First-principles data

compound; space group; system; theory; result
tetragonal Pd5Nb4; I4/mmm; neutral Pd vacancy defect (next to 6 Nb and 6 Pd), periodic cell with 27 atoms; r2SCAN; D(E) averaged from about 0.4 eV below to about 0.4 eV above EF 0.781 states/eV per atom
tetragonal ordered W0.5Mo1.5N; P-4m2; -; HSE06; D(E) averaged from about 0.4 eV below to about 0.4 eV above EF 0.510 states/eV per atom
fluorite-type platinum dialuminide; Fm-3m; Fe replacing Pt, 1 of 16 replaced; HSE06; "D(E) averaged from about 0.4 eV below to about 0.4 eV above EF 0.336 states/eV per atom; spin polarization near EF -4.60 %; highest spin magnetic moment among all atomic sites 2.437 μB"
tetragonal Nb2Ti2CN3; P4/mmm; -; HSE06; D(E) averaged from about 0.4 eV below to about 0.4 eV above EF 0.354 states/eV per atom